{"formula": "Pt2CuAl", "sg": "P4/mmm", "xc": "vdW-DF2", "DOS within ~0.4 eV of E_F [states/eV per atom]": 0.216}
{"formula": "Pt12CoNi2", "sg": "I4/m", "xc": "r2SCAN meta-GGA", "DOS within ~0.4 eV of E_F [states/eV per atom]": 1.096, "spin polarization near the Fermi level [%]": -30.23, "largest on-site spin moment [μB]": 2.263, "energy of mixing ΔE_mix (reference states: Pt4Ni and Pt4Co, both in space group I4/m) [meV per atom]": -3.409}
{"formula": "Ti2Ta2Ru3Cu", "sg": "R3m", "xc": "rev-vdW-DF2", "DOS within ~0.4 eV of E_F [states/eV per atom]": 0.774}
{"formula": "Ca3LaPt8", "sg": "P1", "xc": "GGA-PBEsol", "DOS within ~0.4 eV of E_F [states/eV per atom]": 0.594}
{"formula": "TiPt3Si3Ge", "sg": "Pm", "xc": "GGA-PBEsol", "DOS within ~0.4 eV of E_F [states/eV per atom]": 0.510}
{"formula": "L1₁-ordered PtCu", "case": "Fe(Cu), 1 in 16", "xc": "TASK", "DOS within ~0.4 eV of E_F [states/eV per atom]": 0.460, "spin polarization near the Fermi level [%]": -12.84, "net spin magnetization integrated over the cell [μB]": 4.152, "largest on-site spin moment [μB]": 3.608}
{"formula": "NdH3O3", "sg": "P6_3/m", "case": "neutral Va(Nd), 28-atom cell", "xc": "r2SCAN meta-GGA", "remark": "doubtful: the cell isn't fully relaxed", "DOS within ~0.4 eV of E_F [states/eV per atom]": 0.424, "spin polarization near the Fermi level [%]": 90.84, "net spin magnetization integrated over the cell [μB]": 6, "largest on-site spin moment [μB]": 2.618}
{"formula": "TaNb15", "sg": "Cmmm", "case": "neutral Va(Nb) (site 5 of 7), 32-atom cell", "xc": "HSE06 hybrid DFT", "DOS within ~0.4 eV of E_F [states/eV per atom]": 1.167}
{"formula": "Nb4W3C3N4", "sg": "P3m1", "case": "Zr(W) (site 3 of 3), 16.7% Zr", "xc": "WC", "DOS within ~0.4 eV of E_F [states/eV per atom]": 0.263}
{"formula": "LaRu2Sb2", "sg": "P4/nmm", "xc": "HSE12s", "DOS within ~0.4 eV of E_F [states/eV per atom]": 0.487}
{"formula": "AgCuBiO4", "sg": "Imma", "case": "neutral Bi(Cu), 28-atom cell", "xc": "HSE06 hybrid DFT", "DOS within ~0.4 eV of E_F [states/eV per atom]": 0.092, "spin polarization near the Fermi level [%]": 8.17, "net spin magnetization integrated over the cell [μB]": 3.39, "largest on-site spin moment [μB]": 0.726}
{"formula": "Zr3S", "sg": "Cmcm", "case": "P substituting for S, 1 in 6", "xc": "HSEsol", "DOS within ~0.4 eV of E_F [states/eV per atom]": 0.457}
{"formula": "Mn4ZnGaC2", "sg": "P-6m2", "case": "neutral Mn(Ga), 32-atom cell", "xc": "rev-vdW-DF2", "DOS within ~0.4 eV of E_F [states/eV per atom]": 0.705, "spin polarization near the Fermi level [%]": -11.60}
{"formula": "Sr4Mg3Al", "sg": "P4/mmm", "case": "neutral Al(i), 32-atom cell", "xc": "GGA-PBEsol", "DOS within ~0.4 eV of E_F [states/eV per atom]": 0.758}
{"formula": "Mo6BiSe8", "sg": "R-3", "xc": "GFN1-xTB (tight binding)", "DOS within ~0.4 eV of E_F [states/eV per atom]": 0.626}
{"formula": "Al5BN3As3", "sg": "P3m1", "case": "O(N) (site 1 of 3), 1 in 12", "xc": "r2SCAN meta-GGA", "DOS within ~0.4 eV of E_F [states/eV per atom]": 0.101}
{"formula": "Si7C", "sg": "Pm", "xc": "GFN1-xTB (tight binding)", "DOS within ~0.4 eV of E_F [states/eV per atom]": 0.117}
{"formula": "Hf3Ti5N8", "sg": "R-3m", "case": "Zr(Hf) (site 1 of 2), 11.1% Zr", "xc": "GGA-PBEsol", "DOS within ~0.4 eV of E_F [states/eV per atom]": 0.373}
{"formula": "Hf4ZnN2", "sg": "P2_1/m", "xc": "r²SCAN+SOC", "DOS within ~0.4 eV of E_F [states/eV per atom]": 0.298}
{"formula": "La2FeZnC", "sg": "P4/mmm", "xc": "HSE06 hybrid DFT", "DOS within ~0.4 eV of E_F [states/eV per atom]": 0.437}
{"formula": "YPtGa4", "sg": "P2_1/m", "case": "neutral Y(Ga) (5-fold site), 24-atom cell", "xc": "vdW-DF2", "DOS within ~0.4 eV of E_F [states/eV per atom]": 0.333}
{"formula": "AgAl", "sg": "P6_3/m", "xc": "DFT-LDA", "remark": "doubtful", "DOS within ~0.4 eV of E_F [states/eV per atom]": 0.199}
{"formula": "Mg2Sc6CO", "sg": "Fm-3m", "xc": "vdW-DF2", "DOS within ~0.4 eV of E_F [states/eV per atom]": 0.938}
{"formula": "V2AlGa2", "sg": "P1", "xc": "r2SCAN meta-GGA", "DOS within ~0.4 eV of E_F [states/eV per atom]": 0.425}
{"formula": "Sc6As2PSb2Bi", "sg": "C2/m", "xc": "r2SCAN meta-GGA", "DOS within ~0.4 eV of E_F [states/eV per atom]": 0.195, "energy of mixing ΔE_mix (reference states: Sc6As3Sb2Bi and Sc6P3Sb2Bi, both in space group C2/m) [meV per atom]": 0.938}
{"formula": "NbCo4Pt", "sg": "F-43m", "case": "neutral Pt(Co), 24-atom cell", "xc": "HSE06 hybrid DFT", "DOS within ~0.4 eV of E_F [states/eV per atom]": 0.365, "spin polarization near the Fermi level [%]": -35.81, "net spin magnetization integrated over the cell [μB]": 26.55, "largest on-site spin moment [μB]": 2.148}
{"formula": "W5MoN6", "sg": "P3m1", "case": "Ta(W) (site 5 of 5), 1 in 20", "xc": "DFT-LDA", "DOS within ~0.4 eV of E_F [states/eV per atom]": 0.664}
{"formula": "Hf5MoSi4", "sg": "P4/m", "case": "neutral Hf(i), 30-atom cell", "xc": "GGA-PBEsol", "DOS within ~0.4 eV of E_F [states/eV per atom]": 0.509}
{"formula": "MnFeAl", "sg": "P4/nmm", "xc": "GGA-PBEsol", "DOS within ~0.4 eV of E_F [states/eV per atom]": 1.031, "spin polarization near the Fermi level [%]": 23.72, "isotropic shear modulus μ (Hill approximation) [GPa]": 110.2, "E_VRH [GPa]": 273.0, "second-order elastic constant C11 [GPa]": 283.4, "second-order elastic constant C12 [GPa]": 83.02}
{"formula": "NiCu6Zn", "sg": "P4/mmm", "case": "Pt substituting for Cu (site 1 of 2), 1 in 24", "xc": "BLYP", "DOS within ~0.4 eV of E_F [states/eV per atom]": 0.371}
{"formula": "Ti2C", "sg": "I41/amd", "case": "Gd substituting for Ti, 1 in 16", "xc": "MGGAC", "DOS within ~0.4 eV of E_F [states/eV per atom]": 0.513, "spin polarization near the Fermi level [%]": 0.52, "net spin magnetization integrated over the cell [μB]": 7.616, "largest on-site spin moment [μB]": 6.925}
{"formula": "Sc4AgAl3", "sg": "Pmmm", "case": "La(Sc) (next to 8 Al), 1 in 16", "xc": "BLYP", "DOS within ~0.4 eV of E_F [states/eV per atom]": 0.731}